Computed values

At the r2SCAN level, the (111) surface of Hf3SnO8 in P2 shows an E<sub>ad</sub> of NH<sub>3</sub> on a metal(loid) cation of -1.98 eV.
According to r2SCAN, the ferroelectric Bi<sub>2</sub>O<sub>9</sub>SrTa<sub>2</sub> (1 0 0) surface has an E<sub>ad</sub> of NH<sub>3</sub> on a metal(loid) cation of -1.26 eV.
At the r2SCAN level, the double perovskite La<sub>2</sub>NaO<sub>6</sub>Ta (0 1 1) surface shows an E<sub>ad</sub> of NH<sub>3</sub> on a metal(loid) cation of -0.84 eV.
At the r2SCAN level, the orthorhombic strontium zirconium oxide SrZrO<sub>3</sub> (0 0 1) surface in Pnma (remark: with the NH3 split) shows an E<sub>ad</sub> of NH<sub>3</sub> on a metal(loid) cation of -1.13 eV.
At the r2SCAN level, the orthorhombic B<sub>4</sub>BaO<sub>7</sub> (1 0 1) surface in Pnma shows an E<sub>ad</sub> of NH<sub>3</sub> on a metal(loid) cation of -0.86 eV.
At the r2SCAN level, the (11-1) surface of NiTeO4 in P21/c (remark: with the NH3 split) shows an E<sub>ad</sub> of NH<sub>3</sub> on a metal(loid) cation of -2.03 eV.
According to r²SCAN+U, the orthorhombic lanthanum molybdenum oxide La<sub>2</sub>Mo<sub>2</sub>O<sub>7</sub> (0 1 0) surface in Pnnm has an E<sub>ad</sub> of NH<sub>3</sub> on a metal(loid) cation of -0.87 eV.
According to r²SCAN+U, the (001) surface of Mn3Ga2O8 in C2/m (on: cation) has an E<sub>ad</sub> of NH<sub>3</sub> on a metal(loid) cation of -1.29 eV.
At the r2SCAN level, the triclinic Ge<sub>2</sub>O<sub>7</sub>Sc<sub>2</sub> (1 0 0) surface in P-1 shows an E<sub>ad</sub> of NH<sub>3</sub> on a metal(loid) cation of -1.21 eV.
According to r2SCAN, the rhombohedral indium chromium oxide InCrO<sub>3</sub> (01-12) surface in R-3 (on: cation) has an E<sub>ad</sub> of NH<sub>3</sub> on a metal(loid) cation of -1.39 eV.
According to r2SCAN, the (111) surface of Lu2O3 in Ia-3 (on: cation) has an E<sub>ad</sub> of NH<sub>3</sub> on a metal(loid) cation of -0.95 eV.